First-principles data

At the WC level, zinc lead sulfide (ZnPb3S4) in Pm-3m (remark: doubtful: it includes the strain energy of another functional's geometry) shows an energy of mixing from PbS and ZnS in the Fm-3m structure of 137.8 meV/atom.
According to LDA, an As_In× center (site 1 of 3) in In6N5As in P31m (36 atoms per supercell, pure elements as reference) (remark: doubtful: it includes the strain energy of another functional's geometry) has a defect formation energy of 2.29 eV.
According to vdW-DF2, Ge2Si5C in P3m1 has a density of states within about 0.4 eV of the Fermi level of 0.075 states/eV per atom.
According to r2SCAN, gold indium tin antimonide (Au4In2SnSb) in Pmm2 has a density of states within about 0.4 eV of the Fermi level of 0.363 states/eV per atom.